Simulation summary

compound	space group	case	theory	remark	result
bixbyite In₂O₃	Ia3̄	substitutional cobalt impurity at the indium site (Co_In), In position of site symmetry S₆, charge state 0, defect density 1E20/cm³	r²SCAN + T-matrix and Boltzmann transport	this method missed its lab check	κL (300 K, defect mass perturbation only) 13.1 W m⁻¹ K⁻¹; lattice thermal conductivity at room temperature with defect scattering from force-constant changes only 12.9 W m⁻¹ K⁻¹
beta-Ga2O3	C2/m	As on Ga's site, octahedral Ga site, charge +2, no free-carrier scattering, 1e20 defects/cm³, averaged over directions	HSE06 (partly with r²SCAN force constants) + T-matrix and Boltzmann transport	the same calculation in r2SCAN missed its lab check on dopants that give free carriers	κL (300 K, defect mass perturbation only) 16.2 W m⁻¹ K⁻¹
wurtzite OZn	-	substitutional hafnium impurity at the zinc site (Hf_Zn), 1×10²⁰ cm⁻³ of defects in the +2 charge state, neglecting phonon-carrier scattering	HSE06 (partly with r²SCAN force constants) + T-matrix and Boltzmann transport	the same calculation in r2SCAN missed its lab check on dopants that give free carriers; the defect's scattering is probably a little low; the change in the bonds probably reaches beyond the atoms calculated	lattice thermal conductivity perpendicular to the c axis at room temperature 28.5 W m⁻¹ K⁻¹; κph(300 K) along c 26.7 W m⁻¹ K⁻¹
4H-CSi	-	substitutional nitrogen impurity at the carbon site (N_C), 4H structure, h site of the C sublattice, defect charge +1, 1 × 10^20 defects per cm³, scattering by free carriers omitted	PBEsol (partly with r²SCAN force constants) + T-matrix and Boltzmann transport	the same calculation in r2SCAN missed its lab check on dopants that give free carriers; the defect's scattering is probably a little low	lattice thermal conductivity perpendicular to the c axis at room temperature 439 W m⁻¹ K⁻¹; κph(300 K) along c 357 W m⁻¹ K⁻¹
diamond-cubic Ge	Fd-3m	interstitial As, charge -1, no free-carrier scattering, 1e20 defects/cm³	PBEsol (partly with r²SCAN force constants) + T-matrix and Boltzmann transport	the same calculation in r2SCAN missed its lab check on dopants that give free carriers; from a small supercell, whose images affect the defect strongly; the host's gap nearly or wholly closes in this functional	lattice contribution to thermal conductivity at room temperature including boundary scattering with Lb = 20 nm 5.00 W m⁻¹ K⁻¹; lattice contribution to thermal conductivity at room temperature including boundary scattering with Lb = 100 nm 8.32 W m⁻¹ K⁻¹; lattice contribution to thermal conductivity at room temperature including boundary scattering with Lb = 1000 nm 12.8 W m⁻¹ K⁻¹
monoclinic HfO2	P21/c	Be on Hf's site, charge -2, Be relaxed off the site, like an interstitial beside a vacancy, no free-carrier scattering, averaged over directions	r²SCAN + T-matrix and Boltzmann transport	this method missed its lab check on dopants that give free carriers; the defect's scattering is probably a little low; the host's anharmonic force constants fit less well than usual	κph (T = 300 K, n_def = 1 × 10¹⁷ cm⁻³) 13.0 W m⁻¹ K⁻¹; phonon thermal conductivity at room temperature and a defect density of 1 × 10¹⁸ cm⁻³ 13.0 W m⁻¹ K⁻¹; κL at room temperature with 1 × 10¹⁹ defects/cm³ 12.6 W m⁻¹ K⁻¹; κ_latt(300 K) at a defect concentration of 1×10²⁰ cm⁻³ 9.86 W m⁻¹ K⁻¹; 300 K lattice thermal conductivity at a defect density of 1E21 cm-3 4.69 W m⁻¹ K⁻¹
GaInO₄Zn	R3m	substitutional tin impurity at the indium site (Sn_In), orientationally averaged, ordered configuration, +1 charge state, without scattering by free carriers	HSE06 (partly with r²SCAN force constants) + T-matrix and Boltzmann transport	the same calculation in r2SCAN missed its lab check on dopants that give free carriers; the defect's scattering is probably a little low; the real, disordered material conducts heat much less well	κph (T = 300 K, n_def = 1 × 10¹⁷ cm⁻³) 25.4 W m⁻¹ K⁻¹; phonon thermal conductivity at room temperature and a defect density of 1 × 10¹⁸ cm⁻³ 25.4 W m⁻¹ K⁻¹; κL at room temperature with 1 × 10¹⁹ defects/cm³ 25.3 W m⁻¹ K⁻¹; κ_latt(300 K) at a defect concentration of 1×10²⁰ cm⁻³ 24.7 W m⁻¹ K⁻¹; 300 K lattice thermal conductivity at a defect density of 1E21 cm-3 21.1 W m⁻¹ K⁻¹
cubic AsB	-	substitutional hydrogen impurity at the arsenic site (H_As), charge state 0, optimized geometry with off-center H	PBEsol (partly with r²SCAN force constants) + T-matrix and Boltzmann transport	the same calculation in r2SCAN missed its lab check; from a small supercell, whose images affect the defect strongly	κph (T = 300 K, n_def = 1 × 10¹⁷ cm⁻³) 1220 W m⁻¹ K⁻¹; phonon thermal conductivity at room temperature and a defect density of 1 × 10¹⁸ cm⁻³ 958 W m⁻¹ K⁻¹; κL at room temperature with 1 × 10¹⁹ defects/cm³ 364 W m⁻¹ K⁻¹; κ_latt(300 K) at a defect concentration of 1×10²⁰ cm⁻³ 98.5 W m⁻¹ K⁻¹
bromellite (BeO)	-	vacancy on the O sublattice, uncharged defects, concentration 1×10^20 cm^-3	HSE06 (partly with r²SCAN force constants) + T-matrix and Boltzmann transport	the same calculation in r2SCAN missed its lab check; a lower structure may have been missed; this charge state may not be the stable one	lattice thermal conductivity perpendicular to the c axis at room temperature 246 W m⁻¹ K⁻¹; κph(300 K) along c 247 W m⁻¹ K⁻¹
zinc-blende GeSi	F4̄3m	substitutional phosphorus impurity at the silicon site (P_Si), modeled as ordered, charge state q = +1, no phonon scattering by electrons or holes	PBEsol (partly with r²SCAN force constants) + T-matrix and Boltzmann transport	the same calculation in r2SCAN missed its lab check on dopants that give free carriers; the real, disordered material conducts heat much less well	κph (T = 300 K, n_def = 1 × 10¹⁷ cm⁻³) 109 W m⁻¹ K⁻¹; phonon thermal conductivity at room temperature and a defect density of 1 × 10¹⁸ cm⁻³ 109 W m⁻¹ K⁻¹; κL at room temperature with 1 × 10¹⁹ defects/cm³ 108 W m⁻¹ K⁻¹; κ_latt(300 K) at a defect concentration of 1×10²⁰ cm⁻³ 99.6 W m⁻¹ K⁻¹; 300 K lattice thermal conductivity at a defect density of 1E21 cm-3 67.3 W m⁻¹ K⁻¹
wurtzite GaN	P63mc	vacancy on N's site, charge +1, no free-carrier scattering, 1e20 defects/cm³, averaged over directions	PBEsol (partly with r²SCAN force constants) + T-matrix and Boltzmann transport	the same calculation in r2SCAN missed its lab check on dopants that give free carriers; the defect's scattering is probably a little low; a lower structure may have been missed; this charge state may not be the stable one	lattice contribution to thermal conductivity at room temperature including boundary scattering with Lb = 20 nm 15.6 W m⁻¹ K⁻¹; lattice contribution to thermal conductivity at room temperature including boundary scattering with Lb = 100 nm 30.6 W m⁻¹ K⁻¹; lattice contribution to thermal conductivity at room temperature including boundary scattering with Lb = 1000 nm 49.7 W m⁻¹ K⁻¹
zinc-blende InP	F-43m	Sn on In's site, charge +1, no free-carrier scattering, 1e20 defects/cm³	HSE06 (partly with r²SCAN force constants) + T-matrix and Boltzmann transport	the same calculation in r2SCAN missed its lab check on dopants that give free carriers; the defect's scattering is probably a little low	lattice contribution to thermal conductivity at room temperature including boundary scattering with Lb = 20 nm 4.79 W m⁻¹ K⁻¹; lattice contribution to thermal conductivity at room temperature including boundary scattering with Lb = 100 nm 13.0 W m⁻¹ K⁻¹; lattice contribution to thermal conductivity at room temperature including boundary scattering with Lb = 1000 nm 33.6 W m⁻¹ K⁻¹
C	Fd3̄m	lanthanum on a lattice site (La_C), q = +1, without phonon-carrier scattering	PBEsol (partly with r²SCAN force constants) + T-matrix and Boltzmann transport	the same calculation in r2SCAN missed its lab check on dopants that give free carriers; from a small supercell, whose images affect the defect strongly	κph (T = 300 K, n_def = 1 × 10¹⁷ cm⁻³) 2280 W m⁻¹ K⁻¹; phonon thermal conductivity at room temperature and a defect density of 1 × 10¹⁸ cm⁻³ 2060 W m⁻¹ K⁻¹; κL at room temperature with 1 × 10¹⁹ defects/cm³ 1270 W m⁻¹ K⁻¹; κ_latt(300 K) at a defect concentration of 1×10²⁰ cm⁻³ 372 W m⁻¹ K⁻¹
wurtzite AlN	P63mc	Se on N's site, charge +1, no free-carrier scattering, 1e20 defects/cm³, averaged over directions	HSE06 (partly with r²SCAN force constants) + T-matrix and Boltzmann transport	the same calculation in r2SCAN missed its lab check on dopants that give free carriers	κL (300 K, defect mass perturbation only) 160 W m⁻¹ K⁻¹
monoclinic ZrO2	P21/c	B on Zr's site, charge -1, B relaxed off the site, like an interstitial beside a vacancy, no free-carrier scattering, 1e20 defects/cm³, averaged over directions	HSE06 (partly with r²SCAN force constants) + T-matrix and Boltzmann transport	the same calculation in r2SCAN missed its lab check on dopants that give free carriers; the defect's scattering is probably a little low; the host's anharmonic force constants fit less well than usual	lattice thermal conductivity at room temperature with defect scattering from force-constant changes only 8.46 W m⁻¹ K⁻¹
BN	F4̄3m	substitutional silicon impurity at the nitrogen site (Si_N), q = -1, without phonon-carrier scattering	PBEsol (partly with r²SCAN force constants) + T-matrix and Boltzmann transport	the same calculation in r2SCAN missed its lab check on dopants that give free carriers; the defect's scattering is probably a little low	κph (T = 300 K, n_def = 1 × 10¹⁷ cm⁻³) 867 W m⁻¹ K⁻¹; phonon thermal conductivity at room temperature and a defect density of 1 × 10¹⁸ cm⁻³ 854 W m⁻¹ K⁻¹; κL at room temperature with 1 × 10¹⁹ defects/cm³ 760 W m⁻¹ K⁻¹; κ_latt(300 K) at a defect concentration of 1×10²⁰ cm⁻³ 489 W m⁻¹ K⁻¹; 300 K lattice thermal conductivity at a defect density of 1E21 cm-3 223 W m⁻¹ K⁻¹
c-Si	-	hydrogen at an interstitial site (Hᵢ), q = +1, without phonon-carrier scattering	PBEsol (partly with r²SCAN force constants) + T-matrix and Boltzmann transport	the same calculation in r2SCAN missed its lab check on dopants that give free carriers; rough, as an atom is too loosely held to be harmonic; rough, as it relaxed to another structure than r2SCAN's; that move may be an artifact of one k-point; rough, as its distortion may be an artifact of one k-point	κph (T = 300 K, n_def = 1 × 10¹⁷ cm⁻³) 131 W m⁻¹ K⁻¹; phonon thermal conductivity at room temperature and a defect density of 1 × 10¹⁸ cm⁻³ 130 W m⁻¹ K⁻¹; κL at room temperature with 1 × 10¹⁹ defects/cm³ 122 W m⁻¹ K⁻¹; κ_latt(300 K) at a defect concentration of 1×10²⁰ cm⁻³ 92.3 W m⁻¹ K⁻¹; 300 K lattice thermal conductivity at a defect density of 1E21 cm-3 49.0 W m⁻¹ K⁻¹
zinc-blende AsGa	F4̄3m	substitutional hydrogen impurity at the arsenic site (H_As), neutral, H relaxed off-center, resembling a vacancy-interstitial pair	HSE06 (partly with r²SCAN force constants) + T-matrix and Boltzmann transport	the same calculation in r2SCAN missed its lab check; from a small supercell, whose images affect the defect strongly; rough, as an atom is too loosely held to be harmonic	κph (T = 300 K, n_def = 1 × 10¹⁷ cm⁻³) 45.9 W m⁻¹ K⁻¹; phonon thermal conductivity at room temperature and a defect density of 1 × 10¹⁸ cm⁻³ 43.4 W m⁻¹ K⁻¹; κL at room temperature with 1 × 10¹⁹ defects/cm³ 31.7 W m⁻¹ K⁻¹; κ_latt(300 K) at a defect concentration of 1×10²⁰ cm⁻³ 13.5 W m⁻¹ K⁻¹; 300 K lattice thermal conductivity at a defect density of 1E21 cm-3 4.03 W m⁻¹ K⁻¹
α-Al₂O₃	-	substitutional rhenium impurity at the aluminum site (Re_Al), defect charge +1, spin moment 3 μB, concentration 1·10²⁰ cm⁻³, neglecting scattering by free electrons and holes	PBEsol (partly with r²SCAN force constants) + T-matrix and Boltzmann transport	the same calculation in r2SCAN missed its lab check on dopants that give free carriers; the defect's scattering is probably a little low; leaves out scattering by the defect's spin or reorientation; may not be converged in the phonon mesh	lattice thermal conductivity perpendicular to the c axis at room temperature 24.0 W m⁻¹ K⁻¹; κph(300 K) along c 24.3 W m⁻¹ K⁻¹
rutile SnO2	P42/mnm	Au on Sn's site, charge +1, no free-carrier scattering, 1e20 defects/cm³, averaged over directions	r²SCAN + T-matrix and Boltzmann transport	this method missed its lab check on dopants that give free carriers; the defect's scattering is probably a little low	lattice contribution to thermal conductivity at room temperature including boundary scattering with Lb = 20 nm 10.8 W m⁻¹ K⁻¹; lattice contribution to thermal conductivity at room temperature including boundary scattering with Lb = 100 nm 20.0 W m⁻¹ K⁻¹; lattice contribution to thermal conductivity at room temperature including boundary scattering with Lb = 1000 nm 31.3 W m⁻¹ K⁻¹
β-N₄Si₃	-	substitutional manganese impurity at the silicon site (Mn_Si), defect charge -2, spin moment 5 μB, concentration 1·10²⁰ cm⁻³, neglecting scattering by free electrons and holes	PBEsol (partly with r²SCAN force constants) + T-matrix and Boltzmann transport	the same calculation in r2SCAN missed its lab check on dopants that give free carriers; the defect's scattering is probably a little low; leaves out scattering by the defect's spin or reorientation; may not be converged in the phonon mesh; this method makes the pure crystal's conductivity far too high	lattice thermal conductivity perpendicular to the c axis at room temperature 48.9 W m⁻¹ K⁻¹; κph(300 K) along c 86.5 W m⁻¹ K⁻¹
zinc-blende AsIn	F4̄3m	substitutional fluorine impurity at the arsenic site (F_As), off-centre F configuration, q = +2, n_def = 1 × 10^20 cm^-3, phonon–electron scattering omitted	HSE06 (partly with r²SCAN force constants) + T-matrix and Boltzmann transport	the same calculation in r2SCAN missed its lab check on dopants that give free carriers; the defect's scattering is probably a little low	lattice thermal conductivity at room temperature with defect scattering from force-constant changes only 9.23 W m⁻¹ K⁻¹
cubic AlP	-	silicon at an interstitial site (Siᵢ), 1×10²⁰ cm⁻³ of defects in the +2 charge state, neglecting phonon-carrier scattering	HSE06 (partly with r²SCAN force constants) + T-matrix and Boltzmann transport	the same calculation in r2SCAN missed its lab check on dopants that give free carriers; the defect's scattering is probably a little low; rough, as an atom is too loosely held to be harmonic	κL (300 K, massless defect, IFC perturbation only) 35.7 W m⁻¹ K⁻¹
zinc-blende GaP	-	substitutional antimony impurity at the gallium site (Sb_Ga), 1×10²⁰ cm⁻³ of defects in the +2 charge state, neglecting phonon-carrier scattering	PBEsol (partly with r²SCAN force constants) + T-matrix and Boltzmann transport	the same calculation in r2SCAN missed its lab check on dopants that give free carriers; the defect's scattering is probably a little low	lattice contribution to thermal conductivity at room temperature including boundary scattering with Lb = 20 nm 6.65 W m⁻¹ K⁻¹; lattice contribution to thermal conductivity at room temperature including boundary scattering with Lb = 100 nm 15.2 W m⁻¹ K⁻¹; lattice contribution to thermal conductivity at room temperature including boundary scattering with Lb = 1000 nm 32.4 W m⁻¹ K⁻¹